L12 NbRu3: theory against experiment

Superconducting temperature. In the lab it is 16 K (cubic, synthesised at 10 GPa, 1350 C). Calculations give 7.1 K with anisotropic Eliashberg theory in PBEsol, 8.1 K with r2SCAN, by Allen and Dynes formula, 6.6 K with isotropic Eliashberg theory in PBEsol, 7.6 K with r2SCAN and 7.8 K with r2SCAN, by McMillan's formula.